DFT results

[r2SCAN] Sc8ThN9 (space group P-31m): E_surf for the lowest-energy termination of the most easily formed face = 1.18 J m⁻², work function ϕ of the energetically favoured termination of the easiest-to-form crystal face = 2.20 eV
[DD-r2SCANH with spin-orbit coupling] Cs5RbPtTe2 (space group Pnma): computed band gap = 3.20 eV
[r2SCAN] LaPt (space group Pnma): formation energy from the elements = -1.28 eV per atom [measured: LaPt (Cmcm): formation enthalpy -199 kJ/mol (298 K, high temperature calorimetry)]
[r2SCAN] HgGa2O4 (space group Fd-3m): formation energy from the elements = -1.55 eV per atom
[r2SCAN+rVV10] K4Hg2PoSe (space group I41/amd): volume = 32.8 Å³ per atom
[r2SCAN+rVV10] Zn3BeTe4 (space group P-43m): computed band gap = 2.29 eV
[r2SCAN+rVV10] Pd4Pt2Au3Bi (space group I4/mmm): net magnetic moment μ = 0.00 μB/atom
[r2SCAN] Zr5Cd2PbB8 (space group P3m1): average surface energy γ_avg of the Wulff particle = 1.05 J m⁻², fractional area of the dominant set of symmetry-equivalent faces on the Wulff polyhedron = 68 %, flatness of the equilibrium crystal shape = 3.97, degree of elongation of the equilibrium particle shape = 1, sphericity of the equilibrium crystal shape = 0.67, formation energy of a 5 nm nanoparticle = -0.646 eV per atom
[r2SCAN] Tl2Ti2O5 (space group Pbam): volume = 14.9 Å³ per atom
[HSE06+D3] BeO (beryllium oxide) (space group R3m): net magnetic moment μ = 0.00 μB/atom
[PBEsol] (001)-oriented PdZrTe surface (space group P4/nmm): work function φ = 4.66 eV
[r2SCAN] Co12Zn3GaN3 (space group R-3m), hydrogen interstitial: E_b of one added H atom = 0.40 eV, volume occupied by a single inserted H atom = 0.8 Å³, change in total magnetic moment of the cell on adding one H atom = -3.14 Bohr magnetons, total moment difference M_tot(host) − M_tot(host + one H atom) = 3.14 Bohr magnetons